Calculated properties

SevenNet-l3i5 (machine-learned potential) run on Al2SSeTe in Cm, on the lattice of Ga2SSeTe finished: isotropic shear modulus μ (Hill approximation) = 15.29 GPa, Hill-averaged Young's modulus = 37.47 GPa, ν_H = 0.225, polycrystalline longitudinal sound velocity = 3.517 km/s, aggregate shear-wave velocity V_S = 2.095 km/s, θ_D from elastic constants = 227.7 K
MACE-MPA-0 (machine-learned potential) run on Ni3GaC in Pm-3m finished: isotropic shear modulus μ (Hill approximation) = 52.23 GPa, Hill-averaged Young's modulus = 142.0 GPa, elastic constant C11 = 289.8 GPa, elastic constant C12 = 106.7 GPa, elastic constant C44 = 35.21 GPa, ν_H = 0.359
PET-OMAD-S (machine-learned potential) run on Hg3STe2 in P3m1 finished: isotropic shear modulus μ (Hill approximation) = 11.66 GPa, Hill-averaged Young's modulus = 32.13 GPa, elastic constant C11 = 58.78 GPa, elastic constant C12 = 38.41 GPa, elastic constant C13 = 31.64 GPa, elastic constant C33 = 74.89 GPa
rigid-ion Morse (force field) run on ordered Ba0.8Sr0.2O in I4/m finished: isotropic shear modulus μ (Hill approximation) = 30.96 GPa, Hill-averaged Young's modulus = 79.22 GPa, elastic constant C11 = 126.7 GPa, elastic constant C12 = 34.81 GPa, elastic constant C13 = 18.82 GPa, elastic constant C33 = 140.6 GPa
rev-vdW-DF2 run on SiSSe in P2, on the lattice of GeSSe (remark: doubtful: it relaxed to a cell whose proportions differ from the given one's by over 8%) finished: isotropic shear modulus μ (Hill approximation) = 16.32 GPa, Hill-averaged Young's modulus = 39.59 GPa, ν_H = 0.213
vdW-DF-cx run on carbon diselenide in P42/mnm finished: isotropic shear modulus μ (Hill approximation) = 1.85 GPa, Hill-averaged Young's modulus = 4.83 GPa, elastic constant C11 = 4.87 GPa, elastic constant C12 = 3.70 GPa, elastic constant C13 = 3.70 GPa
PET-OMat-S (machine-learned potential) run on Hf3AlN in Cmcm finished: isotropic shear modulus μ (Hill approximation) = 89.39 GPa, Hill-averaged Young's modulus = 222.6 GPa, ν_H = 0.245, polycrystalline longitudinal sound velocity = 4.819 km/s, aggregate shear-wave velocity V_S = 2.800 km/s, θ_D from elastic constants = 361.2 K [expt.: Hf3AlN (phase not stated): shear modulus = 100 GPa (ceramic), Young's modulus = 246 GPa (ceramic)]
EAM (force field) run on CoPt2Ni6 in C2/m finished: isotropic shear modulus μ (Hill approximation) = 68.42 GPa, Hill-averaged Young's modulus = 184.2 GPa, ν_H = 0.346, polycrystalline longitudinal sound velocity = 4.742 km/s, aggregate shear-wave velocity V_S = 2.301 km/s, θ_D from elastic constants = 341.6 K